| Crystal | Symmetry | Case | Method | Remark | Result |
|---|---|---|---|---|---|
| monoclinic N2S3O2 | #15 | under 2 GPa | PET-OMat-S+D3(BJ) (machine-learned potential) | without LO-TO splitting | highest-frequency Γ mode without LO–TO splitting 1116 1/cm |
| cubic TiV4W | #216 | - | HSEsol | - | cell volume per atom 13.8 Å³/atom |
| trigonal BaTa2O6 | #162 | - | MN12-L | doubtful | CBM effective mass 2.01 m0 |
| tetragonal BaMgAl | #139 | +2% [110] uniaxial strain, lateral dimensions fixed | HSE | - | calculated band gap 0.00 eV |